PBEsol+SOC predicts that a (001)-oriented Cr2Ta2C3 surface (space group C2/m) (9.7 Å film) has a density of states within about 0.2 eV of the Fermi energy of 0.564 states/eV per atom, a largest atomic spin magnetic moment of 0.896 μ_B and a magnitude of the largest atomic orbital magnetic moment of 0.004 μ_B.